In2Ga2As3Bi in P3m1 by vdW-DF-cx -> density of states within about 0.2 eV of the Fermi level 0.104 states/eV per atom
Ru2PtNiGe4 in Pm by PBE -> formation energy -0.34 eV per atom
TiMo2ReS8 in P3m1 by r2SCAN+rVV10 (remark: doubtful) -> density of states within about 0.4 eV of the Fermi level 0.248 states/eV per atom, spin polarisation near the Fermi level 43.45 %
Cr4ZrVC4 in C2/m by PBE -> density of states within about 0.2 eV of the Fermi level 0.820 states/eV per atom, spin polarisation near the Fermi level 3.23 %, largest spin moment on one atom 0.863 μB
Hg2PCl in P3m1 by PBE+D4 -> lowest optical phonon at the zone centre (negative if imaginary) 13.80 cm⁻¹
Sn3Si in P3m1 by PBE -> density 4.958 g/cm³, mean distance to the nearest neighbour 2.722 Å, lattice constant a 4.478 Å, lattice constant c 14.82 Å, mean distance from the Sn site to its 4 nearest neighbours 2.800 Å
zinc-blende ZnTe, -1.5% uniaxial strain along [110] by PBE (remark: doubtful) -> static dielectric constant 12.0 [measured: unstrained ZnTe (zincblende, F-43m): static permittivity = 10.1 (single crystal)]
GaAlB2N4 in Cm by PBE0 -> computed band gap 6.10 eV
AlGaP2S8 in C2 by MACE-MPA-0+D3(BJ) (machine-learned potential) (remark: without LO-TO splitting) -> highest zone-center phonon frequency 529 cm⁻¹
magnesium oxide, two-dimensional structure by PBE -> highest zone-centre vibration of the computed cell 635.2 cm⁻¹
NaAgBr2 in P3m1 by PBE -> mean electron effective mass 0.29 electron masses
ZnMn3O7 in R-3 by MACE-MPA-0 (machine-learned potential) -> volume 11.4 Å³ per atom
WReSSe3, sheet by RPBE+SOC -> density of states within about 0.2 eV of the Fermi level 0.409 states/eV per atom
Li2MnCoAs2 in P-4m2 by LDA (remark: doubtful) -> net magnetic moment 0.20 μB per atom
In2GaAlO6 in P-6m2 by PBE -> mean electron effective mass 0.24 electron masses
Ba2LaRuO6 in C2/m by MACE-MPA-0 (machine-learned potential) -> formation energy -2.52 eV per atom
CsCdI2Br in C2 by PBE+SOC -> energy relative to the Pmmm order 4.727 meV/atom
InGaAlAs3 in P3m1 by optB88-vdW -> volume 26.0 Å³ per atom
BaPtP in P213, +3% uniaxial strain along [111] by PET-OMAD-S (machine-learned potential) -> energy relative to the unstrained cell 5.847 meV/atom, uniaxial stress, positive in tension 2.353 GPa
willemite-II silicon nitride in I-43d, at 3 GPa by LDA -> mean electronic relative permittivity 4.683 [measured: Si3N4 (amorphous) at ambient pressure: electronic permittivity = 3.8]
Mo4S5Se3 in Pm, Pm order with 25% unlike pairs by LDA -> computed band gap 0.55 eV
HfZrCN in Pmm2 by PBE -> volume 12.4 Å³ per atom
MoPC in Pmm2 by revTPSS -> density of states within about 0.2 eV of the Fermi level 0.487 states/eV per atom
Hf5NbC6 in C2/m, +2% biaxial strain in the (001) plane by TPSS -> density of states within about 0.4 eV of the Fermi level 0.189 states/eV per atom